DFT results

| Formula | Symmetry | System | Method | Calculated band gap [eV] |
|---|---|---|---|---|
| MgPdZn2 | I4/mmm | - | rSCAN | 0.00 |
| Sc2AgGa3 | Pmm2 | at 8 GPa | BLYP | 0.00 |